DFT results

When CoLi2GeS4 (#7) is calculated with r²SCAN, the highest phonon frequency is 433 cm-1, the highest longitudinal phonon frequency at gamma is 433 cm-1, the mean phonon frequency is 253 cm-1, the Debye temperature of the mean phonon frequency is 486 K, the widest phonon gap is 31 cm-1 and the zero point energy is 47.1 meV/atom.

When Ni2AlO4 (Imma) is calculated with r²SCAN+U (remark: has imaginary modes; may be too low, without LO-TO splitting), the highest phonon frequency is 709 cm-1.

We ran r²SCAN+rVV10 on ordered Hg0.75Cd0.25Te (#31) (remark: may be too low, without LO-TO splitting) and found that its highest phonon frequency is 154 cm-1.

We ran r²SCAN on Na2CuO4H4 (#33) and found that its highest phonon frequency is 3786 cm-1, its highest longitudinal phonon frequency at gamma is 3786 cm-1, its mean phonon frequency is 793 cm-1, its Debye temperature of the mean phonon frequency is 1520 K, its widest phonon gap is 2572 cm-1 and its zero point energy is 147.4 meV/atom.